{"compound": "Hf2FeIr3", "space_group": "Cmmm, #65", "method": "PET-OMat-S (machine-learned potential)", "remark": "without LO-TO splitting", "top zone-centre optical mode [1/cm]": 195}
{"compound": "IrCoZn2", "space_group": "P4/mmm", "method": "MACE-MPA-0 (machine-learned potential)", "remark": "doubtful: it relaxed to a cell whose proportions differ from the given one's by over 8%; without LO-TO splitting", "top zone-centre optical mode [1/cm]": 209}
{"compound": "Mo2CrTaN4", "space_group": "P-3m1, #164", "method": "MACE-MPA-0 (machine-learned potential)", "remark": "without LO-TO splitting", "top zone-centre optical mode [1/cm]": 575}
{"compound": "ordered W0.75Mo0.25O3", "space_group": "Pmm2, #25", "method": "SevenNet-l3i5 (machine-learned potential)", "remark": "without LO-TO splitting", "top zone-centre optical mode [1/cm]": 977}
{"compound": "Mn3Ga4", "space_group": "Immm, #71", "method": "SevenNet-l3i5 (machine-learned potential)", "remark": "without LO-TO splitting", "top zone-centre optical mode [1/cm]": 259}
{"compound": "BeZn4Se2Te3", "space_group": "R3m, #160", "method": "SevenNet-0 (machine-learned potential)", "remark": "without LO-TO splitting", "top zone-centre optical mode [1/cm]": 413}
{"compound": "C14H14B2N2O12Pt", "space_group": "P-1, #2", "system": "at 4.5 GPa", "method": "r2SCAN+D3(BJ)", "remark": "without LO-TO splitting", "top zone-centre optical mode [1/cm]": 3590}
{"compound": "CrCd3", "space_group": "Pm-3m, #221", "method": "WC", "remark": "not the ground state; without LO-TO splitting", "top zone-centre optical mode [1/cm]": 172}
{"compound": "Hg2Zn3Se4Te", "space_group": "R3m, #160", "method": "SevenNet-l3i5 (machine-learned potential)", "remark": "without LO-TO splitting", "top zone-centre optical mode [1/cm]": 200}
{"compound": "Co3GaC", "space_group": "Pm-3m, #221", "method": "DFT-PBEsol", "remark": "without LO-TO splitting", "top zone-centre optical mode [1/cm]": 654}
{"compound": "magnesium indium telluride (MgIn2Te4)", "space_group": "Ama2, #40", "method": "MACE-MPA-0 (machine-learned potential)", "remark": "without LO-TO splitting", "top zone-centre optical mode [1/cm]": 250}
{"compound": "HgZn3Se2Te2", "space_group": "Pmm2, #25", "method": "DFT-r2SCAN", "remark": "without LO-TO splitting", "top zone-centre optical mode [1/cm]": 206}